Relaxed structures from a DFT study of the reaction SiH(CH3)3* → SiH(CH3)2* + CH3* on Ir(111) precovered with 3.1 acac per nm²

They can include metastable forms and reference structures, such as a clean host or a free molecule. Learned potentials proposed many of the starting structures, and made any amorphous part.

A slab (C25H35Ir150O10), relaxed in rev-vdW-DF2 with the first 100 atoms held:
220
Lattice="13.643 0 0 -6.8215 11.8152 0 0 0 32.5" pbc="T T F"
Ir 1.364 0.788 6
Ir 4.093 0.788 6
Ir 6.821 0.788 6
Ir 9.55 0.788 6
Ir 12.279 0.788 6
Ir 0 3.151 6
Ir 2.729 3.151 6
Ir 5.457 3.151 6
Ir 8.186 3.151 6
Ir 10.914 3.151 6
Ir -1.364 5.514 6
Ir 1.364 5.514 6
Ir 4.093 5.514 6
Ir 6.822 5.514 6
Ir 9.55 5.514 6
Ir -2.729 7.877 6
Ir 0 7.877 6
Ir 2.729 7.877 6
Ir 5.457 7.877 6
Ir 8.186 7.877 6
Ir -4.093 10.24 6
Ir -1.364 10.24 6
Ir 1.364 10.24 6
Ir 4.093 10.24 6
Ir 6.822 10.24 6
Ir 0 0 8.228
Ir 2.729 0 8.228
Ir 5.457 0 8.228
Ir 8.186 0 8.228
Ir 10.914 0 8.228
Ir -1.364 2.363 8.228
Ir 1.364 2.363 8.228
Ir 4.093 2.363 8.228
Ir 6.822 2.363 8.228
Ir 9.55 2.363 8.228
Ir -2.729 4.726 8.228
Ir 0 4.726 8.228
Ir 2.729 4.726 8.228
Ir 5.457 4.726 8.228
Ir 8.186 4.726 8.228
Ir -4.093 7.089 8.228
Ir -1.364 7.089 8.228
Ir 1.364 7.089 8.228
Ir 4.093 7.089 8.228
Ir 6.821 7.089 8.228
Ir -5.457 9.452 8.228
Ir -2.729 9.452 8.228
Ir 0 9.452 8.228
Ir 2.729 9.452 8.228
Ir 5.457 9.452 8.228
Ir 0 1.575 10.456
Ir 2.729 1.575 10.456
Ir 5.457 1.575 10.456
Ir 8.186 1.575 10.456
Ir 10.914 1.575 10.456
Ir -1.364 3.938 10.456
Ir 1.364 3.938 10.456
Ir 4.093 3.938 10.456
Ir 6.822 3.938 10.456
Ir 9.55 3.938 10.456
Ir -2.729 6.301 10.456
Ir 0 6.301 10.456
Ir 2.729 6.301 10.456
Ir 5.457 6.301 10.456
Ir 8.186 6.301 10.456
Ir -4.093 8.665 10.456
Ir -1.364 8.665 10.456
Ir 1.364 8.665 10.456
Ir 4.093 8.665 10.456
Ir 6.821 8.665 10.456
Ir -5.457 11.027 10.456
Ir -2.729 11.027 10.456
Ir 0 11.027 10.456
Ir 2.729 11.027 10.456
Ir 5.457 11.027 10.456
Ir 1.364 0.788 12.684
Ir 4.093 0.788 12.684
Ir 6.821 0.788 12.684
Ir 9.55 0.788 12.684
Ir 12.279 0.788 12.684
Ir 0 3.151 12.684
Ir 2.729 3.151 12.684
Ir 5.457 3.151 12.684
Ir 8.186 3.151 12.684
Ir 10.914 3.151 12.684
Ir -1.364 5.514 12.684
Ir 1.364 5.514 12.684
Ir 4.093 5.514 12.684
Ir 6.822 5.514 12.684
Ir 9.55 5.514 12.684
Ir -2.729 7.877 12.684
Ir 0 7.877 12.684
Ir 2.729 7.877 12.684
Ir 5.457 7.877 12.684
Ir 8.186 7.877 12.684
Ir -4.093 10.24 12.684
Ir -1.364 10.24 12.684
Ir 1.364 10.24 12.684
Ir 4.093 10.24 12.684
Ir 6.822 10.24 12.684
Ir 5.461 0.034 14.91
Ir 8.196 0.013 14.901
Ir 10.905 0.006 14.925
Ir 1.342 2.354 14.882
Ir 4.09 2.366 14.891
Ir 6.818 2.381 14.936
Ir 9.554 2.359 14.905
Ir 12.275 2.356 14.903
Ir 0.01 4.743 14.892
Ir 2.724 4.739 14.897
Ir 5.453 4.73 14.901
Ir 8.175 4.731 14.889
Ir -2.717 4.75 14.912
Ir -4.09 7.106 14.914
Ir -1.362 7.095 14.932
Ir 1.363 7.093 14.899
Ir 4.084 7.082 14.947
Ir 6.801 7.11 14.936
Ir -2.733 9.448 14.906
Ir 5.431 9.428 14.949
Ir -0.014 9.452 14.9
Ir 2.726 9.465 14.928
Ir -4.114 11.804 14.883
Ir 6.808 11.805 14.899
Ir 8.17 9.454 14.952
Ir 2.724 1.569 17.029
Ir 1.346 3.884 17.05
Ir 9.578 3.974 17.047
Ir 8.2 6.296 17.045
Ir -0.018 11.028 17.041
Ir -2.711 11.064 17.048
Ir 5.449 1.566 17.149
Ir 8.196 1.575 17.129
Ir 10.948 1.607 17.097
Ir -1.324 3.933 17.07
Ir 4.071 3.91 17.083
Ir 6.899 3.958 17.092
Ir 2.731 6.223 17.083
Ir -2.693 6.275 17.147
Ir 4.065 8.626 17.141
Ir -1.346 8.675 17.101
Ir 1.344 8.689 17.095
Ir -5.394 11.05 17.092
Ir 2.73 11.04 17.121
Ir 5.448 11.024 17.093
Ir 0.011 1.534 17.23
Ir 5.477 6.227 17.231
Ir 0.048 6.302 17.21
Ir -4.08 8.656 17.15
Ir 6.807 8.653 17.158
C 0.142 0.468 19.146
C 4.395 4.125 19.136
O 6.775 4.394 19.086
O 2.245 6.057 19.055
C 1.026 6.711 19.138
C 1.328 8.237 19.131
C 5.783 11.262 19.139
O -5.503 11.549 19.072
O 10.786 1.83 19.242
C 5.597 5.11 19.159
O -1.537 8.993 19.248
C 8.39 1.591 19.291
O 5.235 1.849 19.279
O -2.975 6.352 19.284
C -3.908 8.584 19.287
O 3.733 8.62 19.256
O 6.669 8.996 19.267
O 2.429 11.151 19.288
C -2.706 9.418 19.537
C 9.652 2.3 19.572
H 3.526 4.607 19.607
H 0.517 8.769 19.644
H 4.903 11.691 19.639
C 8.407 0.184 19.706
H 7.54 2.135 19.715
C 4.675 2.844 19.808
C -3.682 7.229 19.834
C 2.62 8.505 19.819
H -4.785 9.049 19.752
C 6.204 10.016 19.829
H 1.033 2.158 20.134
H -0.015 5.11 20.139
H -2.058 11.376 20.13
H 6.364 6.852 20.182
C 0.184 1.474 20.285
H -0.745 2.057 20.323
H 8.704 4.078 20.309
C 5.594 6.082 20.323
C 0.187 6.181 20.287
H -3.827 11.102 20.284
H 10.512 4.096 20.36
H 4.62 6.58 20.4
H -0.767 6.719 20.351
C -2.834 10.646 20.391
C 9.611 3.483 20.492
H 0.228 10.582 20.593
C 0.654 11.572 20.806
H 6.67 0.486 20.947
H 8.335 6.566 21.024
C 4.253 2.699 21.243
H 0.736 6.304 21.242
C 9.372 6.911 21.179
H 0.323 0.951 21.251
H 3.153 2.77 21.291
H 5.798 5.535 21.266
C 2.632 8.533 21.323
C 6.179 9.982 21.333
H -2.69 10.338 21.447
H 9.571 3.111 21.534
H 4.571 1.737 21.663
H 9.933 6.106 21.668
H 2.788 7.497 21.674
H 1.673 8.88 21.727
H 6.122 8.949 21.701
H 3.457 9.151 21.697
H 7.122 10.432 21.692
H 5.354 10.588 21.733
H 1.236 11.503 21.744
H 4.651 3.532 21.844
H -4.311 7.804 21.819
